First-principles data

r2SCAN+rVV10 predicts that C6H22N2O6P2 (P21/c) has a mean electron mass of 2.50 electron masses.
r2SCAN+U predicts that Eu2MnSbO7 (Imma) has a site moments (Mn) of 3.25 μB.
r²SCAN gives Ni2Rh2Zn3 (C2/m) a permittivity at 633 nm (ε1) of -8.1 and a permittivity at 633 nm (ε2) of 20.
r2SCAN+U gives Li5Mn3(PO4)4 (Pm) an energy of formation of -2.5 eV per atom.
r2SCAN+U+rVV10 gives Rb3Tl3CuCl8 (C2/m) a band centre from the valence band top (filled shells, Cu 3d) of -3.75 eV, an electrons per atom (filled shells, Cl 3p) of 5.6 and a band centre from the valence band top (filled shells, Cl 3p) of -1.73 eV.
r2SCAN+rVV10 predicts that RbLiOsCl6 (P312) has a mean electron mass of 9.10 electron masses.
r²SCAN gives Zr6MnCu (I4/mmm) a nearest neighbours (Zr–Cu) of 2.85 Å, a nearest neighbours (Zr–Mn) of 2.85 Å and a nearest neighbours (Zr–Zr) of 3.13 Å.
r²SCAN gives Am2Ge2O7 (Fd-3m) a bulk over shear modulus of 1.98, a longitudinal sound speed of 5.95 km/s, a transverse sound speed of 3.27 km/s, a mean sound speed of 3.64 km/s, a Debye temperature of 477 K and a minimum lattice thermal conductivity of 1.3 W/(m K).
r²SCAN predicts that Ti13Bi3 (Amm2) has a net moment of 0.3 μB per atom.
r2SCAN+U predicts that Ba2La2CoW2O12 (R-3m) has a field gradient Vzz (W) of 13.9 ×10²¹ V/m² and a field gradient's asymmetry (W) of 0.00.
r²SCAN predicts that La2Au4Ge3Sb (P-4m2) has a states at the Fermi level of 0.43 per eV per atom.
r2SCAN+U shifted to the HSE06 gap predicts that Rb2PbCoO4 (I-4) has a calculated onset above band gap of 0.26 eV, an onset of direct absorption at 10 per μm of 2.30 eV, a direct absorption at 589 nm of 6.4 per μm and an efficiency of an ideal solar cell 0.5 μm thick by direct absorption of 24.3 %.
r2SCAN+rVV10 gives C7H2BrF4NO (P-1) a mean Bader basin volume (C) of 8.4 Å³, a mean Bader basin volume (H) of 3.9 Å³, a mean Bader basin volume (O) of 16.3 Å³, a mean Bader basin volume (N) of 12.3 Å³, a mean Bader basin volume (Br) of 32.3 Å³ and a mean Bader basin volume (F) of 14.3 Å³.
r2SCAN+rVV10 gives Ba2MgSe3 (Pnma) a shear modulus of 23.6 GPa, a Young's modulus of 59.6 GPa, a Poisson ratio of 0.26, a density of 4.85 g/cm³, a hydrostatic bulk modulus of 41.3 GPa and a universal anisotropy index of 0.15.
HSE predicts that Na2LaCeSn2 (P-6m2) has a calculated band gap of 0.0 eV.
r²SCAN gives Ga2Sn3 (R-3c) a reflectance (450 nm) of 83 %, a reflectance (550 nm) of 81 %, a reflectance (633 nm) of 83 % and a reflectance (650 nm) of 83 %.